Simulation summary

formula  case  functional  Si–Si distance to the leaving group [Å]  modulus of the imaginary frequency ωi [cm^-1]  silicon–fluorine separation along the forming bond [Å]  angle between the forming bond and the leaving-group bond [deg]
first transition state in the aqueous cleavage of the Si-Si bond of Si(OH)3-SiH3 (a cluster model of silicon) by F⁻  6 further explicit waters, etchant at 1 mol/L, associative path; at this point: Si-F forms  B3LYP-D4/C-PCM  2.334  106  2.177  77